Computed values

collision theory for hard spheres 5 Å across predicts that the gas-phase oxidative addition RhCp(CO) + HI → RhHCpI(CO) (remark: not checked against measurements; no saddle was found, and the real rate may be far lower; may be far slower at low pressure) has a log10 k∞ at 100 °C (upper limit, k∞ in cm³ molecule⁻¹ s⁻¹) of -9.6, a log10 k∞ at 200 °C (upper limit, k∞ in cm³ molecule⁻¹ s⁻¹) of -9.5, a log10 k∞ at 300 °C (upper limit, k∞ in cm³ molecule⁻¹ s⁻¹) of -9.5 and a log10 k∞ at 400 °C (upper limit, k∞ in cm³ molecule⁻¹ s⁻¹) of -9.5.
rev-vdW-DF2//r²SCAN+rVV10 gives the reaction La* + 3 F* + 3 SiH4(g) → La vacancy + LaH3(g) + 3 SiH3F(g) at a top La atom (originally bonded to 9 F) on LaF3 surface with (0001) orientation (1.33 nm² cell) (remark: r2SCAN+rVV10 missed its lab check on which materials etch) an overall reaction energy, normalised to the number of atoms removed of 9.68 eV.
DFT (PBEsol) predicts that perovskite-phase LaInO3 (stress-free, space group Pnma, pseudocubic axes a ≤ b ≤ c) (remark: the same calculation in PBEsol on the r2SCAN+rVV10 structure missed its lab check) has a high-frequency dielectric constant along a of 4.84, a high-frequency relative permittivity ε∞ in the b direction of 5.00 and an optical dielectric constant along the c axis of 5.00.
optB88-vdW//r²SCAN+rVV10 gives H2 adsorbed on a full inhibitor layer of pyrrole (bound by pyrrole → C4H4N* + ½ H2; 4.6 per nm²) on bare Mo(110) slab (1.54 nm² cell) (remark: r2SCAN+rVV10 missed its lab check on layers' densities and losses) an adsorption energy for molecular (undissociated) adsorption, negative if favourable of -0.10 eV.
LAK on r²SCAN geometries gives an O atom (bonded to 1 Ga and 3 Zn; 3.51 Å from the defect) at interstitial H (charge -1; as a hydroxyl; nearest metals Zn at 2.4 Å, Zn at 2.4 Å, Ga at 2.5 Å, Zn at 2.6 Å and Ga at 2.8 Å) in amorphous In-Ga-Zn oxide (In:Ga:Zn = 4:2:3) (remark: such values missed their lab check; a learned potential made the glass; it may ionize in a larger cell; metals trap two of the electrons, and in HSE06 such forms are almost never as stable as charge +1) a ¹⁷O quadrupolar coupling constant C_Q of 3.45 MHz.
PBE0-D3(BJ) on r²SCAN+rVV10 geometries gives the reaction Si-H + HBr → Si-Br + H2 of one molecule with one Si-H bond in SiN:H (amorphous, H content 20 at.%, model Si44N62H26) (at one 1.48 Å bond picked for a low product, with the attacked Si bonded to 1 H and 3 N, and the leaving H to 1 Si) (remark: the same calculation in r2SCAN+rVV10 missed its lab check on reaction energies; the glass is a bond-switching model) a ΔEr (free gas + empty glass → reacted glass + free gaseous byproduct, < 0 if favorable) of -1.22 eV.
scalar-relativistic r²SCAN gives a free pair of neutral chromium and copper atoms (lowest electronic state found, spin-unrestricted) a number of spin-up minus spin-down electrons with the atoms 0.6 Å apart of 5, a number of spin-up minus spin-down electrons with the atoms 0.7 Å apart of 3, a number of spin-up minus spin-down electrons with the atoms 0.8 Å apart of 3, a number of spin-up minus spin-down electrons with the atoms 0.9 Å apart of 3, a number of spin-up minus spin-down electrons with the atoms 1 Å apart of 3 and a number of spin-up minus spin-down electrons with the atoms 1.1 Å apart of 3.
HSE06 on r²SCAN+rVV10 geometries predicts that a free-standing (001) film of 6 cation layers cut from monoclinic (P21/c) HfO2 (with 2 × (O added as a peroxide) on each face per 26 Å² cell) (remark: not checked against measurements; the k-mesh can miss a band edge) has an EA (bulk band edge, mean of both faces) of 4.06 eV.
HSE06 on r²SCAN+rVV10 geometries gives polar orthorhombic (Pca21) Hf0.5Zr0.5O2 with Ce on 6.25% of the cation sites (stress-free, one quasi-random Hf15Zr15Ce2O64 cell, uniform polarization reversal with the polar and spacer layers swapping roles) (remark: not checked against measurements; may be too low, as this method's own top may lie elsewhere; another path to the same state is lower) a ferroelectric switching barrier of 41.2 meV per formula unit.
r²SCAN+rVV10 gives the reaction MoOF4 → MoOF3* + F* on amorphous Ta2O5 with 4.7 OH per nm² (1.27 nm² cell) (remark: this method missed its lab check on barriers; includes a surface proton's move; one patch of a glass that a learned potential made; the slab has a lower form) a barrier height measured from the adsorbed state of 0.48 eV.
r²SCAN+rVV10//rev-vdW-DF2 predicts that the reaction CN* → C* + N* on Si-terminated ZrSi2(021) (axes c < a < b) (remark: not checked against measurements) has a ΔEr (each adsorbed species calculated separately) of -0.94 eV.
ωB97M-V//ωB97X-D3(BJ) predicts that the gas-phase dissociative ionization e⁻ + MoCl(OMe) → MoCl + OCH3⁺ (rearranged) + 2 e⁻ (remark: not checked against measurements) has a thermochemical threshold Eth(0 K) of 10.68 eV.
r²SCAN+rVV10 predicts that the etch step (*Ge)2(*SiF)GeF + F(g) → (*Ge)2GeF2 + *SiF• (F• breaking the Ge-Si dimer bond, from the Ge side) on Si0.5Ge0.5(100)-(2×1), with one F on each dimer atom (1.22 nm² cell) (remark: its electronic state is in doubt; one random arrangement of the alloy) has a ZPE(TS) − ZPE(IS), with IS the start of the reaction path of -0.02 eV and a ZPVE correction to the saddle-point energy relative to isolated reactants of 0.03 eV.
r²SCAN on r²SCAN+rVV10 geometries predicts that a free-standing (100) film of 8 cation layers cut from anatase (I41/amd) TiO2 (in-plane lattice relaxed, with areas as cut, bare) (remark: not checked against measurements; these methods wrongly put other TiO2 phases below rutile) has a total energy referenced to the bulk rutile structure (space group P42/mnm) of 175.5 meV per cation and a bulk energy of the corresponding polymorph with respect to rutile (P42/mnm) of -42.5 meV per cation.
r²SCAN+rVV10 predicts that a short-circuited thin-film capacitor of (001)-oriented P4mm PbTiO3 contacted by the RuO2 planes of two SrRuO3(001) electrodes (17 cation planes thick, ending in PbO, at -1% biaxial strain, cubic perovskite SrRuO3 strained to fit the film, abrupt single-domain model) (remark: not checked against measurements) has an out-of-plane strain ε33 at the film's midplane (reference: bulk at the same in-plane lattice) of -2.9 % and a bulk value of the average out-of-plane cation–anion polar shift of 0.47 Å.
DFT (r2SCAN) predicts that an O atom (bonded to 2 Ga and 1 Zn; 3.23 Å from the defect) at an O vacancy (charge +2; the missing O was bonded to 1 Ga and 3 Zn; nearest metals Zn at 2.2 Å, Zn at 2.4 Å, Ga at 2.4 Å, Zn at 2.6 Å and Ga at 3.1 Å) in non-crystalline In–Ga–Zn oxide with [In]:[Ga]:[Zn] = 1:1:4 (remark: such values missed their lab check; a learned potential made the glass) has a ¹⁷O quadrupolar coupling constant C_Q of 4.03 MHz and an EFG asymmetry parameter η of 0.38.
r²SCAN+rVV10 predicts that Hf0.5Zr0.5O2 in the monoclinic P21/c phase with cation-site fractions of 6.25% Gd and 3.12% Ce and a compensating O-site vacancy fraction of 1.56% (stress-free, one quasi-random Zr15Hf14Gd2CeO63 cell) (remark: not checked against measurements) has a Hill-averaged bulk modulus of 172 GPa and a Hill shear modulus, GH of 85 GPa.
RPBE gives the Σ19 (116)[1-10] symmetric tilt grain boundary in fcc Cu (remark: the same calculation in r2SCAN missed its lab check; a lower structure may exist; may depend on the cell's size) a γGB of 0.617 J/m2.
PBEsol on r²SCAN geometries gives the model's 39 N atoms bonded to six Ti in the electrode in a stack of amorphous HfO2 between TiN(001) electrodes (remark: atoms' shifts narrowly missed their lab check; one small model of the interface; the stack has a lower, rebuilt form) an average initial-state N 1s chemical shift from the mean binding energy in the electrode interior of 0.08 eV, a minimum N 1s initial-state CLS with respect to the average line position in the electrode interior of -0.09 eV and an upper end of the range of initial-state N 1s XPS shifts relative to the mean line within the electrode of 0.19 eV.
scalar-relativistic ωB97M-V predicts that an isolated pair of neutral Ga and Y atoms (lowest electronic state found, classical scattering by the repulsive part of the potential, by centre-of-mass energy) (remark: not checked against measurements) has a momentum transfer cross-section σmt at a collision energy of 100 eV of 4.29 Å², a momentum transfer cross-section σmt at a collision energy of 300 eV of 2.60 Å², a momentum transfer cross-section σmt at a collision energy of 1000 eV of 1.42 Å² and a momentum transfer cross-section σmt at a collision energy of 3000 eV of 0.752 Å².
binary-encounter-Bethe (BEB) theory on Hartree-Fock orbitals with an ωB97M-V threshold gives gaseous GeMe3(StBu) (name: (tert-butanethiolato)trimethylgermane) (remark: not checked against measurements) a 70 eV total electron ionisation (EI) cross-section of 26.4 Å², a 100 eV total electron ionisation (EI) cross-section of 25.4 Å², a 200 eV total electron ionisation (EI) cross-section of 19.7 Å², a 500 eV total electron ionisation (EI) cross-section of 11.3 Å² and a 1000 eV total electron ionisation (EI) cross-section of 6.81 Å².
HSE06 on r²SCAN geometries gives a Ga atom (bonded to 5 O; 3.75 Å from the defect) at interstitial H (charge -1; as H on metal; nearest metals Ga at 1.6 Å, Ga at 2.1 Å, Ga at 2.8 Å, Ga at 2.8 Å and Ga at 3.5 Å) in Ga2O3 (amorphous) (remark: such values missed their lab check; a learned potential made the glass; usually not the lowest form at this charge) a gallium-71 quadrupolar coupling C_Q of 13.6 MHz.
RPBE on rescaled r²SCAN geometries gives a free-standing 0.49 nm diameter [110] nanowire of TiN (Fm-3m) (6 atoms per repeat, as Ti3N3) (remark: not checked against measurements) an energy ΔE above the bulk crystalline phase (T = 0 K) of 1.153 eV atom⁻¹ and an excess energy per unit nominal surface area at 0 K of 2.35 J/m2.
rev-vdW-DF2 predicts that SiHCl(a) → SiCl(a) + H(a) on the Ir(111) facet (remark: the saddle is mainly another motion than the bond's breaking) has a Si-H separation at the saddle point for the dissociating bond of 1.52 Å, a magnitude of the imaginary vibrational wavenumber at the saddle point, slab kept rigid of 68 cm-1, a q_ads(TS), net Bader charge of 0.79 e and a ΔZPE‡ (forward) of -0.02 eV.
DFT (r2SCAN) predicts that a Ga atom (bonded to 4 O at 1.82 to 1.85 Å) in amorphous InGaZnO4 quenched at 3 K/ps (defect-free, quenched sample 3) (remark: such values missed their lab check; a learned potential made the glass; the sign means little, as η is near 1) has a gallium-71 quadrupolar coupling C_Q of -8.9 MHz and an EFG asymmetry parameter η of 0.91.
r²SCAN on r²SCAN+rVV10 geometries predicts that a surface Si atom (bonded to H and 2 Si, and to N of the adsorbate; 0.1 Å above the adsorbate-free surface's top heavy atom) beside reacted Sn(NMe2)4 (split into C6H18N3Sn (on Si) and C2H6N (on Si)) on H–Si(100)(2×1) with one Si–H bond per dimer atom (coverage 0.85 per nm²) (remark: other products may be lower) has an atoms-in-molecules (AIM) charge on Si in the ground state of 1.46 e and a Si Bader charge (core-hole state, incl. hole charge) of 0.36 e.
a collision-limit estimate on ωB97M-V//PBE0-D3(BJ) gives the gas-phase reaction Cu(dmap)2 → Cu(dmap) + dmap (dmap: 1-dimethylamino-2-propoxo) (remark: not checked against measurements) an upper bound on log10(k∞/s⁻¹) at 200 °C of -17.9, an upper bound on log10(k∞/s⁻¹) at 300 °C of -11.0 and an upper bound on log10(k∞/s⁻¹) at 400 °C of -6.2.
DFT (r2SCAN) predicts that an In atom (bonded to 4 O and 1 H; to 5 O without the defect; 1.98 Å from the defect) at an O vacancy holding one H (charge +1; as H on metal; the missing O was bonded to 4 In; nearest metals In at 2.1 Å, In at 2.2 Å, In at 2.3 Å, Ga at 3.3 Å and In at 3.6 Å) in amorphous In-Ga oxide (In:Ga = 1:2) (remark: such values missed their lab check, which had only other elements; a learned potential made the glass) has a ¹¹⁵In NQCC (C_Q) of -368 MHz and an EFG asymmetry parameter η of 0.24.
r²SCAN+rVV10//rev-vdW-DF2 gives HCOOH* dissociation into HCO* and OH* on Rh(111) with 9.9 preadsorbed CO per nm² (1.01 nm² cell) (remark: the same calculation in rev-vdW-DF2 missed its lab check on clean surfaces' barriers; the barrier may be too high, as the path starts above the reactants' lowest state; the slab's lower magnetic state isn't used) a barrier height from the adsorbed reactant to the transition state of 1.41 eV, a reverse Ea relative to isolated adsorbed products of 0.83 eV and an ETS relative to the gas-phase reactant of 0.24 eV.
hybrid DFT (HSE06) gives nitrogen substituting for oxygen in amorphous indium zinc oxide with In:Zn = 2:1 (mean over 4 sites with 3 In + 1 Zn around the replaced O) (remark: a learned potential made the glass; not checked against measurements, and a related check on crystals missed) a transition level (1−/1+) above Ev of 1.71 eV.
DFT (r2SCAN) predicts that MgGa (I41/a) (r2SCAN structure) has an average Fermi velocity of 8.43 ×10⁵ m/s.
hybrid DFT (HSE06) predicts that Rh_Pd point defect in a free-standing Cairo-pentagonal PdS2 monolayer (remark: such values missed their lab check) has an acceptor level (1−/0) above Ev of 1.68 eV, an acceptor level (1−/0) below Ec of 0.51 eV and a (0/-1) charge transition level relative to the vacuum level of -4.52 eV.